Calculated properties

With LDA, we obtain for the Ca(i)^{×} defect in PdCaO3 (P6_322) (supercell size: 30 atoms, reference: pure elements) (remark: doubtful: it includes the strain energy of another functional's geometry) a formation energy E_f of -3.7 eV. Calculations on a neutral Zr-on-Ir antisite in Zr4IrGa (I422) (24-atom cell, from the pure elements) with MS-PBEl (remark: doubtful: it includes the strain energy of another functional's geometry) yield a formation energy E_f of 2.6 eV. Calculations on the Mo(Ga)^{×} defect in GaMnMoC (P6_3mc) (supercell size: 32 atoms, reference: pure elements) with PBEsol yield a formation energy E_f of 1.9 eV. Calculations on the Cu(i)^{×} defect in Cu4Y4K2Se9 (C2/m) (supercell size: 38 atoms, reference: pure elements) with r2SCAN+SOC (remark: doubtful: it includes the strain energy of another functional's geometry) yield a formation energy E_f of 1.6 eV. With PET-OMat-S (machine-learned potential), we obtain for the Ga(Sb)^{×} defect (site 1 of 2) in Ga8N3P3Sb2 (Pm) (supercell size: 32 atoms, reference: pure elements) a formation energy E_f of 0.5 eV. Calculations on the Li(i)^{×} defect in AlAgSiTe4 (I-4) (supercell size: 35 atoms, reference: pure elements) with HSE06 (remark: doubtful: it includes the strain energy of another functional's geometry) yield a formation energy E_f of 0.1 eV. Calculations on a neutral S vacancy (site 2 of 3) in a sheet of Pt4S3Se5 (36-atom cell, from the pure elements) with r2SCAN+SOC (remark: doubtful: it includes the strain energy of another functional's geometry) yield a formation energy E_f of 2.2 eV. Calculations on a neutral In vacancy (site 1 of 2) in CaIn6Sn (P4/mmm) (32-atom cell, from the pure elements) with LDA (remark: doubtful: it includes the strain energy of another functional's geometry) yield a formation energy E_f of 0.9 eV.